substitutional Cu on the Sn site in freestanding 1T-SnS$_2$ monolayer; DFT-HSE06 (remark: a lower bound, as the guest's own compounds aren't counted; not checked against measurements); formation energy in charge state 0, Sn-rich conditions, with Cu in equilibrium with fcc Cu: 2.76 eV; formation energy in charge state 0, S-rich conditions, with Cu in equilibrium with fcc Cu: 1.40 eV